{"formula": "O atom elimination from IrOCl4 upon gas-phase electron capture to leave the IrCl4⁻ anion", "xc": "B2GP-PLYP-D3(BJ)//ωB97X-D3(BJ)", "remark": "not checked against measurements", "reaction threshold energy from thermochemistry at 0 K [eV]": -1.21}
{"formula": "PtAl", "sg": "P2_13, #198", "case": "isolated [100] wire in vacuum, 0.48 nm in diameter,, 6 atoms per repeat, as Al3Pt3", "xc": "r2SCAN meta-GGA", "remark": "not checked against measurements; partly reconstructed from the ideal cut", "E − E_bulk per atom at 0 K [eV atom⁻¹]": 1.424, "excess energy normalized by the nominal surface area at 0 K [J/m²]": 1.87}
{"formula": "amorphous TiO2 with 4.1×10¹⁴ OH/cm²", "case": "reaction [C4H9S]* + MoO2Cl2 → Cl* + [C4H9S]MoO2Cl at a full inhibitor layer of butanethiol (bound by BuSH + OH* → C4H9S* + H2O; 2.7 per nm²), less one molecule per cell,, 1.46 nm² cell, gas at 10 Pa", "xc": "transition-state theory on ωB97M-V//r²SCAN+rVV10", "remark": "not checked against measurements; no saddle was found; one patch of a glass that a learned potential made; the products lie above the transition state; with estimated vibrations", "log10 of the fraction of impinging molecules that react at 400 °C": 0.0}
{"formula": "Ru(0001) (clean surface)", "case": "reaction HexSH → C6H13S* + H* (by S-H scission; HexSH = hexanethiol), 1.01 nm² cell, gas at 10 Pa", "xc": "transition-state theory on r²SCAN+rVV10", "remark": "this method missed its lab check on sticking probabilities; a lower path may exist; with estimated vibrations", "log10 of the net turnover frequency in s⁻¹ at 150 °C, neglecting competing reactions": 4.4, "log10 of the net turnover frequency in s⁻¹ at 250 °C, neglecting competing reactions": 4.3, "log10 of the net turnover frequency in s⁻¹ at 350 °C, neglecting competing reactions": 4.3, "log10 of the net turnover frequency in s⁻¹ at 450 °C, neglecting competing reactions": 4.3}
{"formula": "GaN (wurtzite), Lu content 33.3% of cation sites", "case": "(0001) film at 0% biaxial strain, one quasi-random Ga32Lu16N48 cell", "xc": "DFT (PBEsol)", "remark": "not checked against measurements", "longitudinal acoustic velocity along c (open circuit) [km s⁻¹]": 5.56}
{"formula": "a free-standing (001) film of 4 cation layers cut from polar orthorhombic (Pca21) Hf0.5Zr0.5O2", "case": "polar axis c, Hf and Zr in alternate planes, 1×2 cell, with 1 × (O²⁻ added on the positive face and O²⁻ taken off on the negative face) per 53 Å² cell", "xc": "r²SCAN+rVV10", "remark": "not checked against measurements; it may have no barrier to the lower form; only metastable", "mid-film polar off-centering as a proportion of bulk, measured along the bulk off-centering direction [%]": 111, "magnitude of the cation off-centring relative to the anions, parallel to the surface, at the centre of the film [Å]": 0.053, "cation off-centring towards the positive face, measured relative to the anions at the film centre [Å]": 0.320}
{"formula": "8-formula-unit SrTiO3 perovskite supercell with 4 Ca substituted for Sr", "case": "one quasi-random cell, (110) film clamped to the lattice of SrRuO3, space group Pm, pseudocubic axes a ≤ b, single domain at 0 K and fixed strain", "xc": "DFT-LDA", "remark": "the same calculation in r2SCAN+rVV10 missed its lab check; the perovskite cell's tilts and polarity may come from its cation order; a very soft mode makes the permittivity uncertain normal to the film; functionals give different space groups; for one orientation of the dopants; the cell is polar, so this may be a frozen ferroelectric's response; omits the quantum motion that keeps real SrTiO3 non-polar", "mean static dielectric constant ε0": 231, "out-of-plane ε(0)": 134, "static dielectric constant ε0 in the a direction": 211, "zero-frequency dielectric constant for E ∥ b": 45.1, "εc(0)": 436}
{"formula": "gaseous SiMe2(NEtMe)", "case": "name: (ethylmethylamido)dimethylsilicon", "xc": "ωB97M-V//ωB97X-D3(BJ)", "cation relaxation energy (E_relaxed − E_neutral geometry) [eV]": -1.07, "anion relaxation energy (E_relaxed − E_neutral geometry) [eV]": -0.63}
{"formula": "isolated neutral Mn–Se atom pair", "case": "lowest electronic state found, relative to the separate atoms", "xc": "scalar-relativistic MP2", "remark": "not checked against measurements", "interatomic potential at 0.4 Å [eV]": 2715.3, "interatomic potential at 0.45 Å [eV]": 1891.4, "interatomic potential at 0.5 Å [eV]": 1362.0, "interatomic potential at 0.6 Å [eV]": 769.0, "interatomic potential at 0.7 Å [eV]": 461.5, "interatomic potential at 0.8 Å [eV]": 281.2}
{"formula": "bare Rh(111) slab", "case": "surface Rh atom (bonded to 9 Rh, and to O of the adsorbate; 0.1 Å above the adsorbate-free surface's top heavy atom; one of 3 alike) beside intact adsorbed O2, coverage 1.01 per nm²", "xc": "r²SCAN ΔSCF on r²SCAN+rVV10 geometries", "Rh 3d5/2 BE (vs. EF, one-point calibration to experiment) [eV]": 307.04, "Rh 3d5/2 relative binding energy (substrate line set to zero) [eV]": -0.18, "Rh 3d5/2 initial-state shift vs. the substrate line [eV]": -0.27, "final-state (screening) contribution to the Rh 3d5/2 binding energy shift from the substrate line [eV]": 0.09}
{"formula": "V_O defect in the interface region of a-Al2O3 on a-In3GaZn2O8", "case": "2.6 Å into the amorphous In3GaZn2O8 from interface 1, total charge +2, reaction: among the atoms of H in the O vacancy + H on a nearby anion, a step that breaks In-H, Zn-H and O-H and forms In-H and O-H", "xc": "HISS", "remark": "one path at one site in one model; a more direct path may be much lower; not checked against measurements", "barrier for the forward reaction [eV]": 1.99, "activation energy of the reverse reaction [eV]": 1.85}
{"formula": "gas-phase dissociative electron attachment e⁻ + ZnH(NMe2) → ZnH⁻ + NMe2", "xc": "ωB97M-V//ωB97X-D3(BJ)", "remark": "not checked against measurements", "reaction threshold energy from thermochemistry at 0 K [eV]": 2.12}
{"formula": "gas-phase dissociative electron attachment e⁻ + SnCl2(NHMe2) → SnCl2⁻ + HNMe2", "xc": "ωB97M-V//ωB97X-D3(BJ)", "remark": "not checked against measurements", "reaction threshold energy from thermochemistry at 0 K [eV]": -0.44}
{"formula": "reaction Al(CH3CH(CH2)CH3)2(dmap)* → Al(CH3CH(CH2)CH3)2* + dmap* on Al/Ni-terminated NiAl(110)", "case": "dmap: 1-dimethylamino-2-propoxide", "xc": "optB88-vdW//rev-vdW-DF2", "remark": "this method puts whole depositions too far uphill", "reaction energy at infinite separation of the adsorbed species [eV]": 0.47}
{"formula": "gas-phase dissociative electron attachment e⁻ + NiCpF → NiCp⁻ + F", "xc": "PBE0-D3(BJ)//ωB97X-D3(BJ)", "remark": "not checked against measurements; a ground state's spin is unsure", "reaction threshold energy from thermochemistry at 0 K [eV]": 4.41}
{"formula": "amorphous In-Zn oxide (In:Zn = 1:1)", "case": "O atom (bonded to 4 In; 3.35 Å from the defect) at interstitial H (charge -1; as H on metal; nearest metals In at 1.7 Å, In at 1.9 Å, In at 2.7 Å, In at 2.8 Å and In at 3.4 Å)", "xc": "HSE06 on r²SCAN geometries", "remark": "such values missed their lab check; a learned potential made the glass; usually not the lowest form at this charge; the sign means little, as η is near 1", "electric quadrupole coupling constant C_Q of the O-17 nucleus [MHz]": -1.39}
{"formula": "W(110) (clean surface)", "case": "reaction phenol → C6H5O* + H* (by C-H scission), 1.13 nm² cell", "xc": "RPBE//r²SCAN+rVV10", "remark": "not checked against measurements", "energy of the adsorbed products relative to the separated reactants [eV]": -0.90}
{"formula": "the gas-phase dissociative ionization e⁻ + MoF3Cl → MoF3 + Cl⁺ + 2 e⁻", "xc": "PBE0-D3(BJ)//ωB97X-D3(BJ)", "remark": "not checked against measurements", "reaction threshold energy from thermochemistry at 0 K [eV]": 16.29}
{"formula": "reduced-density amorphous InGaZnO4 (ρ = 5.24 g cm⁻³)", "case": "O atom (bonded to 1 In, 1 Ga and 1 Zn; 3.97 Å from the defect) at interstitial H (charge -1; as a hydroxyl; nearest metals Zn at 2.5 Å, In at 2.7 Å, Zn at 2.7 Å, Ga at 3.0 Å and Zn at 3.2 Å)", "xc": "r2SCAN meta-GGA", "remark": "such values missed their lab check; a learned potential made the glass; metals trap two of the electrons, and in HSE06 such forms are almost never as stable as charge +1; includes a lasting rearrangement of the glass; the sign means little, as η is near 1", "electric quadrupole coupling constant C_Q of the O-17 nucleus [MHz]": 4.44, "η (EFG)": 0.96}
{"formula": "amorphous GaZnO_x (Ga/Zn = 1/1)", "case": "O atom (bonded to 1 Ga and 2 Zn; 3.58 Å from the defect) at an O vacancy (charge +2; the missing O was bonded to 2 Ga and 1 Zn; nearest metals Ga at 1.9 Å, Ga at 2.0 Å, Zn at 2.2 Å, Zn at 3.1 Å and Ga at 3.2 Å)", "xc": "r2SCAN meta-GGA", "remark": "such values missed their lab check; a learned potential made the glass", "electric quadrupole coupling constant C_Q of the O-17 nucleus [MHz]": 4.32, "η (EFG)": 0.36}
{"formula": "binding of neutral C6H5NO2 to [WO2(OH)2(H2O)2] in water yielding [WO2(C6H4NO2)(OH)(H2O)] and 2 H2O", "case": "ligand, in any protonation state: picolinate", "xc": "PBE0-D3(BJ)/SMD//B3LYP-D4 with 12 explicit outer waters", "remark": "not checked against measurements, and ωB97M-V/SMD's mean absolute error on binding constants is 1.8 log units", "log10 equilibrium constant (25 °C)": 2.3}
{"formula": "zinc-blende AlSb", "case": "oxygen interstitial (O(i)), charge -2, no free-carrier scattering, 1e20 defects/cm³", "xc": "r²SCAN + T-matrix and Boltzmann transport", "remark": "this method missed its lab check on dopants that give free carriers; the defect's scattering is probably a little low", "phonon thermal conductivity degradation (T = 300 K) [%]": 71, "300 K thermal resistivity rise due to defects [m K/kW]": 39}
{"formula": "the gas-phase dissociative ionization e⁻ + RhCp(CO)(CNMe) → RhCp(CNMe) + CO⁺ + 2 e⁻", "case": "CNMe: methyl isocyanide", "xc": "B2GP-PLYP-D3(BJ)//ωB97X-D3(BJ)", "remark": "not checked against measurements; a ground state's spin is unsure", "reaction threshold energy from thermochemistry at 0 K [eV]": 16.86}
{"formula": "VCl2", "sg": "C2/m, #12", "xc": "RPBE//rev-vdW-DF2", "remark": "not checked against measurements; open d shells are described poorly without a U", "harmonic formation enthalpy at 298 K relative to solid V and gaseous Cl2 at 1 bar [eV atom⁻¹]": -1.132}
{"formula": "δ-Ni2Al3", "case": "r2SCAN structure", "xc": "r²SCAN + Boltzmann transport with a constant relaxation time", "remark": "this method missed its lab check on Hall coefficients for a constant mean free path", "ordinary RH at 295 K (H ∥ a, low-field limit, negative if electron-like) [×10⁻¹⁰ m³/C]": 2.98, "ordinary part of the weak-field Hall coefficient at 295 K for H//c (RH < 0 if electron-like) [×10⁻¹⁰ m³/C]": 3.96, "ordinary RH at 295 K (low-field limit, directional average, negative if electron-like) [×10⁻¹⁰ m³/C]": 3.31}
{"formula": "a free-standing (011) film of 8 cation layers cut from non-polar orthorhombic (Pbcn) ZrO2", "case": "indexed on a 5.0 × 5.6 × 5.2 Å cell, with 3 H2O taken up on each face per 38 Å² cell", "xc": "r²SCAN+rVV10", "remark": "not checked against measurements; the Pbcn crystal isn't quite a minimum; sensitive to the arrangement of H", "mean bond distance from O to its 3 nearest-neighbor cations at the surface where the vacuum level is higher [Å]": 2.14, "mean QTAIM charge of O coordinated by 3 cations at the surface with the higher vacuum level [e]": -1.33, "average cation–OH bond length for OH coordinated to 1 cation on the higher-vacuum-level face [Å]": 2.08, "mean Bader charge on OH coordinated to 1 cation on the higher-vacuum-level side [e]": -0.68, "⟨d(OH–cation)⟩ for OH shared by 2 cations (higher-vacuum-level surface) [Å]": 2.18, "average Bader charge of OH bonded to 2 cations on the surface with the higher vacuum level [e]": -0.70}
{"formula": "the gas-phase reaction ZnHF → ZnF + H", "xc": "a collision-limit estimate on ωB97M-V//PBE0-D3(BJ)", "remark": "not checked against measurements", "upper limit of log10 k∞ (k∞ in s⁻¹) at 200 °C": -21.3, "upper limit of log10 k∞ (k∞ in s⁻¹) at 300 °C": -14.7, "upper limit of log10 k∞ (k∞ in s⁻¹) at 400 °C": -10.0}
{"formula": "InN", "sg": "P6_3mc, #186", "case": "Mg replacing In at the I2 fault, (0001) plane,, charge -1", "xc": "PBEsol on r²SCAN geometries", "remark": "not checked against measurements", "dopant segregation energy at the site closest to the fault plane, taken from the side of the polar fault with the lower dopant energy, negative values meaning segregation is favored [eV]": 0.109, "dopant segregation energy at the most favorable site near the fault, taken from the side of the polar fault with the lower dopant energy, negative values meaning segregation is favored [eV]": 0.025}
{"formula": "bare AlN(10-10)", "case": "band of the rock of CH3 bonded to Al and Si (mixed with the rock of CH3 bonded to Si; skeletal bend at Al bonded to four N; one mode per cell) at the reacting site after the step SiMe3(NMe2) → SiMe3* + NMe2*, 0.9 nm² cell", "xc": "r²SCAN+rVV10", "remark": "not checked against measurements; the product may have lower forms", "absolute IR intensity A per cell (E-field perpendicular to the surface) [km/mol]": 0.0}
{"formula": "gas-phase dissociative ionization e⁻ + GeH3(SiMe3) → GeH2(SiMe3)⁺ + H + 2 e⁻", "xc": "ωB97M-V//ωB97X-D3(BJ)", "remark": "not checked against measurements", "reaction threshold energy from thermochemistry at 0 K [eV]": 10.25}
{"formula": "tetragonal (P42/nmc) HfO2 with La on 12.5% of the cation sites and compensating vacancies on 3.12% of the O sites", "case": "clamped to the polar phase's (001) plane at -2% biaxial strain, in its own lowest orientation, one quasi-random Hf28La4O62 cell", "xc": "HSE06 on r²SCAN+rVV10 geometries", "remark": "not checked against measurements; the tetragonal cell is distorted, and is tetragonal only on average", "computed bandgap energy (counting any defect levels) [eV]": 5.62}
{"formula": "decomposition of adsorbed SiI3OC(CH3)(CHC(CH3)(O)) to adsorbed SiI2OC(CH3)(CHC(CH3)(O)) and an adsorbed iodine atom on the silicon-terminated (011) surface of PtSi (indexed with b < a < c)", "xc": "optB88-vdW//rev-vdW-DF2", "remark": "the same calculation in rev-vdW-DF2 missed its lab check; a lower, chelated state may have been missed; the barrier may be too low, as DFT didn't follow the whole path", "forward activation barrier from the adsorbed reactant [eV]": 0.11}